Ba4Sn2Bi5 (space group I4/mmm) by r²SCAN -> mean atomic volume 40.5 Å^3/atom
cubic dicalcium silicate (space group Fd-3m) by HSE06 -> theoretical VBM–CBM gap 4.02 eV